{"compound": "Ge", "system": "S-Bi pair (S_{Ge}–Bi_{Ge}), using measured cell parameters, net charge -1", "method": "r2SCAN", "average Bader charge of 2 Ge atoms 4.2 Å from the defect center [e]": -0.03, "average Bader charge of 2 Ge atoms 4.3 Å from the defect center [e]": 0.04, "average Bader charge of 2 Ge atoms 4.7 Å from the defect center [e]": -0.01, "average Bader charge of 3 Ge atoms 4.9 Å from the defect center [e]": 0.01}